{"compound": "reaction Ir(MeCp)(chd)(g) + 63/4 O2(g) → Ir(s) + 12 CO2(g) + 15/2 H2O(g)", "system": "chd: 1,3-cyclohexadiene", "method": "CCSD(T) with measured sublimation enthalpies", "enthalpy change of the reaction at 298 K [eV]": -70.34}
{"compound": "[SbOF(OH)4]2− in water", "system": "singlet state, octahedral geometry", "method": "ωB97M-V/SMD//B3LYP-D4 with no outer waters", "Sb IAO atomic charge [e]": 2.36, "q_IAO(F ligand) [e]": -0.71, "average OH ligand charge (IAO) [e]": -0.59, "oxo ligand charge (IAO) [e]": -1.27, "most positive IAO partial charge among the hydrogen atoms [e]": 0.388}
{"compound": "(Ca, Ti)-codoped w-AlN with Ca on 8.33% and Ti on 8.33% of cation sites", "system": "film orientation (0001), -3% biaxial strain, Al40Ca4Ti4N48 simulation cell, one quasi-random structure", "method": "DFT-PBEsol", "remark": "the same calculation in HSE06 missed its lab check", "calculated E_gap (counting any defect levels) [eV]": 1.7}
{"compound": "a single Mo adatom on W(110) with Bi in a quarter of its top layer", "method": "r2SCAN+rVV10", "remark": "the adatom is metastable, as it's lower once it enters or rearranges the surface; the added element's arrangement is assumed", "energy change upon incorporation by exchange with a surface atom [eV]": -3.129}
{"compound": "amorphous WO3 with an OH density of 4.1 nm⁻², as a model of native W oxide", "system": "reaction [C4H9O3P]H* + MoCl5 → [C4H9O3P]MoCl4* + HCl at a full inhibitor layer of butylphosphonic acid (bound by BuPO3H2 + OH* → PC4H10O3* + H2O; 1.4 per nm²), 10 Pa gas pressure, 1.46 nm² cell", "method": "transition-state theory on r2SCAN+rVV10", "remark": "not checked against measurements; no saddle was found; one patch of a glass that a learned potential made; the products lie above the transition state; with estimated vibrations", "decadic logarithm of the reaction probability per incident molecule at 400 °C": -4.7}
{"compound": "surface-bound NH3 on silicon-terminated TaSi2(10-12)", "method": "detailed balance with unit sticking on r2SCAN+rVV10//rev-vdW-DF2", "remark": "the same calculation in rev-vdW-DF2 missed its lab check on binding energies", "log10 of the desorption rate constant in s⁻¹ at 200 °C": 6.7, "log10 of the desorption rate constant in s⁻¹ at 300 °C": 8.2, "log10 of the desorption rate constant in s⁻¹ at 400 °C": 9.3}
{"compound": "reaction NH2* + O* → NH* + OH* on Al-terminated Al3Ta(110)", "method": "RPBE//rev-vdW-DF2", "ΔE‡ from the separately adsorbed reactants [eV]": 1.04}
{"compound": "bare TiN(100) surface", "system": "C atom (in C2H6N; bonded to 3 H and N; one of 2 alike) of the adsorbed product of the step HfCp(NMe2)3 → Hf(C5H5)(NMe2)2* + NMe2*, 0.86 nm⁻² coverage", "method": "RPBE ΔSCF on r2SCAN+rVV10 geometries", "remark": "its lab check passed, but had no case like this; the program warned about the relaxation's electronic state; the product may have lower forms; the hole is probably overscreened in this small cell", "C 1s XPS peak position on a Fermi-referenced binding-energy scale calibrated with one measured line [eV]": 286.13}
{"compound": "2H-MoSe2", "space_group": "P6_3/mmc", "system": "As at an interstitial site (As(i))", "method": "G0W0@r2SCAN + r2SCAN+rVV10 relaxation energies", "remark": "a lower state may be missing; a charge may not be stable; not converged with the cell's size; not checked against measurements", "charge-state transition level (3+/2+) referenced to the VBM [eV]": -0.10}
{"compound": "gaseous Mo(tBu)Cl5", "system": "name: (tert-butyl)pentachloromolybdenum", "method": "ωB97M-V without VV10//ωB97X-D3(BJ)", "molecular dipole moment [D]": 4.79}
{"compound": "La/Ta co-substituted HfO2 (monoclinic, P21/c) with cation fractions of 6.25% and 6.25%, respectively", "system": "no applied stress, one SQS realization with cell contents Hf28La2Ta2O64", "method": "DFT-HSE06", "⟨ε^S⟩, static relative permittivity": 18.8, "smallest principal component of the clamped static dielectric tensor": 15.5, "intermediate principal clamped static permittivity ε^S": 19.4, "maximum principal value of the clamped static dielectric tensor (constant strain)": 21.5}
{"compound": "gas-phase ion-pair formation e⁻ + Ti(C5Me5)(OMe)3 → Ti(C5Me5)(OMe)2⁺ + OCH3⁻ + e⁻", "method": "B2GP-PLYP-D3(BJ)//ωB97X-D3(BJ)", "remark": "not checked against measurements", "0 K thermochemical limit for the reaction [eV]": 8.02}
{"compound": "rhombohedral ZnInGaO4", "space_group": "R3m", "system": "B substitutional on Ga (BGa), ordered cell, defect charge +2, B in a relaxed off-center position, no phonon scattering by free carriers, direction-averaged", "method": "PBEsol (partly with r2SCAN force constants) + T-matrix and Boltzmann transport", "remark": "the same calculation in r2SCAN missed its lab check on dopants that give free carriers; the defect's scattering is probably a little low; the real, disordered material conducts heat much less well", "defect density required to reduce the lattice thermal conductivity by 10% at 300 K [cm^-3]": 1.7e+19, "defect density required to reduce the lattice thermal conductivity by 50% at 300 K [cm^-3]": 2.8e+20}
{"compound": "CH2CCHC(a) → CHCCHC(a) + H(a) on IrAl(110)-Al/Ir", "method": "rev-vdW-DF2", "remark": "this method missed its lab check", "barrier height from the adsorbed reactant to the transition state [eV]": 0.73}
{"compound": "a-GaZnO (Ga:Zn = 1:2)", "system": "Zn atom (neighbours O at 1.91, 1.91 and 2.02 Å; H at 1.71 Å; nearest metal Zn at 2.83 Å; 1.71 Å from the defect) at interstitial H (charge -1; as H on metal; nearest metals Zn at 1.7 Å, Zn at 1.7 Å, Zn at 2.8 Å, Ga at 2.8 Å and Zn at 3.1 Å)", "method": "r2SCAN ΔSCF", "remark": "not checked against measurements; a learned potential made the glass; usually not the lowest form at this charge; without the cell's charged background, about 0.2 eV higher per unit of positive charge", "ΔBE(Zn 2p) relative to the Zn mean in the defect-free film [eV]": -0.21}
{"compound": "amorphous InGaZnO_x (In/Ga/Zn molar ratio 2/2/1)", "system": "In atom (neighbours O at 2.02, 2.09, 2.21, 2.30, 2.32 and 2.34 Å; nearest metal Ga at 3.04 Å; 2.71 Å from the defect) at interstitial H (charge +1; as a hydroxyl; nearest metals In at 2.3 Å, In at 2.6 Å, In at 2.7 Å, In at 2.7 Å and Ga at 3.0 Å)", "method": "LAK on r2SCAN geometries", "remark": "such values missed their lab check, which had only other elements; a learned potential made the glass; includes a lasting rearrangement of the glass", "¹¹⁵In NQCC (C_Q) [MHz]": -365, "asymmetry ηQ of the quadrupole coupling tensor": 0.34}
{"compound": "lanthanum-doped Hf0.5Zr0.5O2, antipolar orthorhombic phase (Pbca), 6.25% of cation sites doped, 1.56% of oxygen sites vacant as compensation", "system": "epitaxial constraint: polar phase (001), biaxial strain +3%, orientation of lowest energy for this phase, 1 SQS, Hf15Zr15La2O63", "method": "DFT (LDA)", "remark": "not checked against measurements", "pseudocubic lattice parameter, shortest axis [angstrom]": 4.873, "length of the middle pseudocubic axis [angstrom]": 5.173, "long-axis lattice parameter of the pseudocubic cell [angstrom]": 5.382}
{"compound": "gas-phase reaction GaMe2(NHMe) → GaHMe2 + HN=CH2", "method": "ωB97M-V//PBE0-D3(BJ)", "remark": "not checked against measurements", "heat of reaction at 298 K (ΔH, negative if exothermic) [kJ/mol]": 154.4, "ΔG (298 K, 1 bar) [kJ/mol]": 108, "ΔG (500 K, 1 bar) [kJ/mol]": 76, "ΔG (700 K, 1 bar) [kJ/mol]": 45}
{"compound": "aqueous conversion of [Zn(SO4)(OH)(H2O)4]⁻ (octahedral, singlet, ligand bound by 1 sulfuryl O) to [Zn(SO4)(OH)(H2O)3]⁻ (trigonal bipyramidal, singlet, ligand bound by 1 sulfuryl O)", "system": "balanced by liquid water; ligand, in any protonation state: sulfate", "method": "r2SCAN-D4/SMD//B3LYP-D4 with no outer waters", "remark": "not checked against measurements", "ΔG° at 25 °C [kJ/mol]": -8.2}
{"compound": "monoclinic HfO2", "system": "C at an interstitial site (C(i)), overall spin moment 0 μB when the defect charge is +4, 1 μB when it is +3, metastable arrangement when it is +4", "method": "DFT-HSE06", "remark": "one charge is never the lowest (negative U)", "charge-state transition level (4+/3+) referenced to the VBM [eV]": 2.53, "charge-state transition level (4+/3+) under the CBM [eV]": 3.19}
{"compound": "SiHF3/Mo(110)", "method": "rev-vdW-DF2", "remark": "this method missed its lab check; some starts fell apart, so it may be short-lived", "adsorption energy E_ads (negative = bound) [eV]": -0.22, "ΔE_form with HF, SiH4 and H2 gases as the energy reference [eV]": -4.13}
{"compound": "beryllium-doped ZrO2 in the polar Pca2_1 phase, Be on 3.12% of cation sites with compensating V_O on 1.56% of O sites", "system": "one Zr31BeO63 quasi-random supercell as a single-domain (001) film, equibiaxial strain of -2%, Voigt axes set with 1 on the long axis and 3 on the polarization vector counted from the fluorite structure", "method": "r2SCAN+rVV10", "remark": "not checked against measurements", "elastic stiffness constant C44 [GPa]": 81, "elastic stiffness constant C55 [GPa]": 79, "elastic stiffness constant C66 [GPa]": 130}
{"compound": "OH-terminated amorphous Al2O3 (7.2 OH nm⁻²)", "system": "reaction [C2H5S]* + MoO2Cl2 → Cl* + [C2H5S]MoO2Cl at a full inhibitor layer of ethanethiol (bound by EtSH + OH* → C2H5S* + H2O; 4.5 per nm²), 10 Pa gas pressure, 1.11 nm² cell", "method": "transition-state theory on HSE06-D3(BJ)//r2SCAN+rVV10", "remark": "not checked against measurements; one patch of a glass that a learned potential made; the slab has a lower form; with estimated vibrations", "activation energy for reaction out of the adsorbed state from the Arrhenius equation at 400 °C [eV]": 0.58, "log10 of the rate constant from the adsorbed state in s⁻¹ at 400 °C": 8.9, "log10(k_rev/s⁻¹) at 400 °C": 7.8, "400 °C desorption rate constant of the gaseous product, as log10(k/s⁻¹)": 12.7, "decadic logarithm of the reaction probability per incident molecule at 400 °C": -2.1}
{"compound": "Hf(NH)I4 adsorbed on Hf/N-terminated HfN(100)", "method": "optB88-vdW//rev-vdW-DF2", "remark": "the same calculation in rev-vdW-DF2 missed its lab check; the program warned about an electronic state", "formation energy taking Hf(s), HI(g), NH3(g) and H2(g) as the reference states [eV]": -11.31}